At the rev-vdW-DF2 level, the calcium bismuth iodide CaBiI2 (R-3m, No. 166) shows a ρ of 5.23 g/cc and an E_compound − E_competing phases of 38 meV/atom.

At the HSE06 level, Tl2Mn2O7 (Fd-3m) shows a formation energy from the elements of -1.2 eV/atom.

At the r2SCAN level, the barium titanium oxide Ba3Ti2O7 (Fmm2, No. 42) shows an atomic volume of 14 A^3/atom.

According to r2SCAN+rVV10, ReRbO2Cl4 (P1, No. 1) (no spin) has a formation energy from the elements of -1.4 eV/atom.

According to r2SCAN, at 0 K, by one route, scandium oxyhydroxide (ScO(OH)) (R3m, No. 160) has a Psp of 47.0 μC/cm².

As measured, AgTe (empressite, Pnma) has a density of 7.51 g/cm³ (298 K). According to r2SCAN, the silver telluride AgTe (P21/c, No. 14) has a ρ of 7.19 g/cc, an E_compound − E_competing phases of 44 meV/atom and an E_coh per atom of 2.60 eV/atom.

According to DD-r2SCANH with spin-orbit coupling, KSbBr4 (Pnna, No. 52) has a difference between the lowest direct and fundamental band gaps (E_dir − Eg) in DD-r2SCANH of 0.05 eV.

According to r2SCAN, SrNiN (P42/mmc) has an atomic volume of 17 A^3/atom.

At the r2SCAN, of the electrons alone, at long wavelengths level, the potassium palladium oxide KPd2O3 (R-3m, No. 166) shows a RI of 2.381 and a birefringence Δn of 0.997.

At the r2SCAN level, Ti2NiBe3 intermetallic (R-3m, No. 166) shows a maximum magnetic moment on an individual atom of 0.74 μB, a magnetic polarization J of 0.35 T, a magnitude of the spin polarisation of the Fermi-level density of states of 28 % and a FM stabilisation energy against the most favourable competing order of 32 meV per magnetic atom.

At the PBEsol level, antiperovskite La3InN (Pm-3m) shows an ω_log of 13.0 meV, an intrinsic London penetration depth of 65 nm, a ξ0 (clean limit) of 4447 nm and a twice the first moment of the Eliashberg function α²F(ω) of 129 meV².

At the linear response in PBEsol level, θ-Ga2Cu shows an electron-phonon coupling strength of 0.37.

According to r2SCAN, YIrGa (Pnma) has a G-modulus of 34 GPa and an elastic modulus of 95 GPa.

At the r2SCAN+rVV10, for the best-conducting or the mean polarisation level, the rubidium thorium selenide RbTh2Se6 (Immm, No. 71) shows a ħω at interband Im ε = 1 (best-conducting or mean polarization) of 1.53 eV and a lowest plasmon energy (best-conducting or mean polarization) of 14.02 eV.

At the r2SCAN level, SrHf2S4 (P2/m) shows a formation energy from the elements of -1.9 eV/atom.

At the G0W0 from r2SCAN level, Na2As2SeS3 (P1, No. 1) (start: r²SCAN) shows a lowest direct Eg^QP (G0W0 from r2SCAN) of 2.72 eV and an Eg,dir − Eg (G0W0 on r2SCAN) of 0.04 eV.